We ran rigid-ion Morse (force field) on ordered Zr$_{0.5}$Ti$_{0.5}$O$_{2}$ (I$\bar{4}$m2) ((001)-plane biaxial strain: +3%) and found that its strain-induced change in total energy is 27.69 meV/atom and its mean biaxial stress (tension positive) is 10.99 GPa.

When ordered TaMoSe$_{0.5}$Te$_{3.5}$ (P3m1) is calculated with DFT-LDA (remark: doubtful: it includes the strain energy of another functional's geometry), the ΔE$_{f}$ is -0.37 eV atom⁻¹.

We ran GGA-PBE on the Ti-Cu-Ni compound Ti$_{4}$Cu$_{5}$Ni (P4/mmm) and found that its N(E) within ~0.2 eV of E$_{F}$ is 0.900 states/eV per atom and its spin polarization near the Fermi level is 8.05 %.

We ran r²SCAN on Co$_{5}$NiGe$_{3}$Si$_{3}$ (Imm2) and found that its magnetic moment is 0.31 μB/atom.

When praseodymium oxide (Pr$_{2}$O$_{3}$) (P$\bar{3}$m1) (uniaxially strained by +1.5% along [1$\bar{1}$00]) is calculated with GGA-PBEsol, the N(E) within ~0.2 eV of E$_{F}$ is 2.179 states/eV per atom, the spin polarization near the Fermi level is 100 %, the maximum spin magnetic moment on a single atom is 1.859 Bohr magnetons, the strain-induced change in total energy is 0.978 meV/atom and the uniaxial stress σ (positive in tension) is 1.704 GPa.

We ran PBE+U on sodium zinc iron fluoride (Na$_{2}$ZnFeF$_{7}$) (Ima2) and found that its maximum spin magnetic moment on a single atom is 4.430 Bohr magnetons.

We ran r²SCAN on hexagonal close-packed Zn (under an applied pressure of 5 GPa) (remark: doubtful) and found that its average v$_{F}$ is 15.17 10⁵ m/s.

When manganese iron telluride (Mn$_{2}$FeTe$_{3}$) (R32) is calculated with PET-OMat-S (machine-learned potential), the ΔE$_{f}$ is -0.03 eV atom⁻¹.

When magnesium scandium aluminum oxide (MgScAlO$_{4}$) (R3m) ((0001)-plane biaxial strain: +0.5%) is calculated with revTPSS, the calculated energy gap is 4.12 eV.

When ordered Mg$_{0.5}$Zn$_{0.5}$O (Pmn2$_{1}$) is calculated with DFT-LDA, the average volume per atom is 11.5 Å³ per atom.

When h-MgO (P6$_{3}$/mmc) is calculated with WC (remark: doubtful: it includes the strain energy of another functional's geometry), the ΔE relative to the B1 phase is 64.51 meV/atom.

When cesium cobalt iron fluoride (CsCoFeF$_{6}$) (C2/c) is calculated with PBE+U, the magnetic moment is 0.00 μB/atom.